DFT results

When CaNi(AsO4)(OH) (P212121) is calculated with hybrid DFT (HSE06), the max abs(m) in Ni atomic spheres is 1.70 μB.

When Cu2MgS2 (P-3m1) is calculated with DFT (r2SCAN), the Mg quadrupolar coupling constant CQ (absolute value) is 0.740 MHz, the highest NQR transition frequency for Mg is 0.222 MHz, the principal component of the electric field gradient at the sulfur site is 1.77 ×10²¹ V/m², the quadrupole asymmetry parameter for sulfur is 0.00, the S quadrupolar coupling constant CQ (absolute value) is 2.97 MHz and the highest NQR transition frequency for S is 1.48 MHz.

When C3H3NO2S2 (P21/c) is calculated with r2SCAN+rVV10, the energy separation between the two highest valence bands is 0.00 eV.

We ran hybrid DFT (HSE06) on CuV5O12 (C2) and found that its calculated lowest direct bandgap is 1.27 eV.

When C16H18N2O3 (P21) is calculated with r2SCAN+rVV10, the energy separation between the two highest valence bands is 0.00 eV.

When Sc5HfPd6 (Immm) is calculated with DFT (r2SCAN) (remark: metallic, and in good metals electrons carry most of the heat), the B/G ratio is 3.30, the vl is 4.67 km s⁻¹, the sound velocity vT (shear mode) is 2.17 km s⁻¹, the Debye velocity is 2.44 km s⁻¹, the Debye temperature θD is 277 K and the κph,min is 0.73 W/m·K.

We ran DFT (r2SCAN) on Ba3Mg2Au4Ga2 (P-3m1) and found that its ħω_p (intraband, unscreened) is 3.60 eV, its minimum unscreened ħω_p over polarizations is 3.10 eV, its lowest plasmon excitation energy is 8.05 eV, its −Re(ε)/Im(ε) at a wavelength of 633 nm is 0.51, its total solar absorptance of an opaque surface is 35 % and its daylight transmittance of a 10 nm film is 31 %.

We ran r2SCAN+rVV10 on (N2H6)(C2O2N8) (P-1) and found that its B0 is 24 GPa.